{"formula": "YbB2O4", "sg": "Pbcn", "xc": "r2SCAN meta-GGA", "remark": "without LO-TO splitting", "ω_max(Γ) [cm^-1]": 1503}
{"formula": "Li5TaO5", "sg": "No. 12", "xc": "r2SCAN meta-GGA", "remark": "without LO-TO splitting", "ω_max(Γ) [cm^-1]": 755}
{"formula": "ZnBe3Se4", "sg": "No. 215", "xc": "r2SCAN meta-GGA", "remark": "without LO-TO splitting", "ω_max(Γ) [cm^-1]": 552}
{"formula": "CaCoF5", "sg": "C2/c", "xc": "r2SCAN+U", "remark": "without LO-TO splitting", "ω_max(Γ) [cm^-1]": 602}
{"formula": "GaP2O6F", "sg": "No. 15", "xc": "r2SCAN meta-GGA", "remark": "has imaginary modes; without LO-TO splitting", "ω_max(Γ) [cm^-1]": 1370}
{"formula": "CuZn2GaSe4", "sg": "No. 160", "xc": "r2SCAN meta-GGA", "remark": "without LO-TO splitting", "ω_max(Γ) [cm^-1]": 258}
{"formula": "KErTe2", "sg": "No. 166", "xc": "r2SCAN+rVV10", "remark": "without LO-TO splitting", "ω_max(Γ) [cm^-1]": 151}
{"formula": "Y3Ta2N6", "sg": "No. 139", "xc": "r2SCAN meta-GGA", "remark": "has imaginary modes; without LO-TO splitting", "ω_max(Γ) [cm^-1]": 826}
{"formula": "Sc4Zr3O12", "sg": "No. 1", "xc": "r2SCAN meta-GGA", "remark": "without LO-TO splitting", "ω_max(Γ) [cm^-1]": 759}
{"formula": "Ba2MnZrO6", "sg": "Fm-3m", "xc": "r2SCAN+U", "remark": "without LO-TO splitting", "ω_max(Γ) [cm^-1]": 742}
{"formula": "Rb2KCrF6", "sg": "Fm-3m", "xc": "r2SCAN+U", "remark": "has imaginary modes; without LO-TO splitting", "ω_max(Γ) [cm^-1]": 553}
{"formula": "LiBF4", "sg": "No. 152", "xc": "r2SCAN meta-GGA", "remark": "without LO-TO splitting", "ω_max(Γ) [cm^-1]": 1144}
{"formula": "RbFeCl3·2H2O", "sg": "Pcca", "xc": "r2SCAN+U", "remark": "without LO-TO splitting", "ω_max(Γ) [cm^-1]": 3542}
{"formula": "K6HgSe4", "sg": "No. 186", "xc": "r2SCAN+rVV10", "remark": "without LO-TO splitting", "ω_max(Γ) [cm^-1]": 169}
{"formula": "KNiGa2(PO4)3·2H2O", "sg": "C2/c", "xc": "r2SCAN+U", "remark": "without LO-TO splitting", "ω_max(Γ) [cm^-1]": 3568}
{"formula": "CuMnSnS4", "sg": "No. 74", "xc": "r2SCAN meta-GGA", "remark": "without LO-TO splitting", "ω_max(Γ) [cm^-1]": 362}
{"formula": "BaSrGa4O8", "sg": "No. 44", "xc": "r2SCAN meta-GGA", "remark": "without LO-TO splitting", "ω_max(Γ) [cm^-1]": 792}
{"formula": "C6H12N6O10Zn", "sg": "No. 2", "xc": "r2SCAN+rVV10", "remark": "without LO-TO splitting", "ω_max(Γ) [cm^-1]": 3640}
{"formula": "CuIrF6", "sg": "P-1", "xc": "PBEsol+U", "remark": "without LO-TO splitting", "ω_max(Γ) [cm^-1]": 624}
{"formula": "SiB3", "sg": "No. 74", "xc": "r2SCAN meta-GGA", "remark": "without LO-TO splitting", "ω_max(Γ) [cm^-1]": 1080}
{"formula": "Ta3Al2C", "sg": "P4132", "xc": "r2SCAN meta-GGA", "remark": "without LO-TO splitting", "ω_max(Γ) [cm^-1]": 707}
{"formula": "In2Te2Se", "sg": "No. 9", "xc": "r2SCAN+rVV10", "remark": "without LO-TO splitting", "ω_max(Γ) [cm^-1]": 223}
{"formula": "BaSrHfS4", "sg": "No. 107", "xc": "r2SCAN+rVV10", "remark": "has imaginary modes; without LO-TO splitting", "ω_max(Γ) [cm^-1]": 386}
{"formula": "BaCaSn2O6", "sg": "Pmn21", "xc": "r2SCAN meta-GGA", "remark": "without LO-TO splitting", "ω_max(Γ) [cm^-1]": 736}
{"formula": "RuOF3", "sg": "No. 19", "xc": "r2SCAN meta-GGA", "remark": "without LO-TO splitting", "ω_max(Γ) [cm^-1]": 856}
{"formula": "ScTaP", "sg": "No. 62", "xc": "r2SCAN meta-GGA", "remark": "without LO-TO splitting", "ω_max(Γ) [cm^-1]": 367}
{"formula": "Cu2CdIn2Se5", "sg": "No. 8", "xc": "r2SCAN+rVV10", "remark": "without LO-TO splitting", "ω_max(Γ) [cm^-1]": 230}
{"formula": "CsKPaBr6", "sg": "No. 163", "xc": "r2SCAN+rVV10", "remark": "has imaginary modes; without LO-TO splitting", "ω_max(Γ) [cm^-1]": 203}
{"formula": "Rb2TiP2", "sg": "Ibam", "xc": "r2SCAN+rVV10", "remark": "without LO-TO splitting", "ω_max(Γ) [cm^-1]": 424}
{"formula": "AgInGeS4", "sg": "No. 82", "xc": "r2SCAN meta-GGA", "remark": "without LO-TO splitting", "ω_max(Γ) [cm^-1]": 379}
{"formula": "SrCa2BiP", "sg": "No. 123", "xc": "r2SCAN+rVV10", "remark": "has imaginary modes; without LO-TO splitting", "ω_max(Γ) [cm^-1]": 357}
{"formula": "C4H6ClLiO6", "sg": "No. 2", "xc": "r2SCAN+rVV10", "remark": "without LO-TO splitting", "ω_max(Γ) [cm^-1]": 3177}